{"formula": "reaction MoOCl4(g) + 2 HCHO(g) → Mo(s) + CO2(g) + CO(g) + 4 HCl(g)", "xc": "CCSD(T) with measured sublimation enthalpies", "enthalpy change of the reaction at 298 K [eV]": -1.29}
{"formula": "reaction Ru(EtCp)2(g) + 5/2 CH3OH(g) → Ru(s) + 7 C2H4(g) + 5/2 CO(g)", "xc": "ωB97M-V with measured sublimation enthalpies", "remark": "this method missed its lab check", "enthalpy change of the reaction at 298 K [eV]": 4.97}
{"formula": "reaction Ir(CH2CHCH2)3(g) + 21/2 O2(g) → Ir(s) + 9 CO2(g) + 9/2 H2(g) + 3 H2O(g)", "xc": "ωB97M(2) with measured sublimation enthalpies", "remark": "the same calculation in ωB97M-V missed its lab check", "enthalpy change of the reaction at 298 K [eV]": -45.21}
{"formula": "reaction RhCl(PF3)2(g) + 1/6 Al(CH3)3(g) → Rh(s) + 1/6 AlCl3(g) + 2 PF3(g) + 1/2 CH3Cl(g)", "xc": "ωB97M(2) with measured sublimation enthalpies", "remark": "the same calculation in ωB97M-V missed its lab check", "enthalpy change of the reaction at 298 K [eV]": -0.57}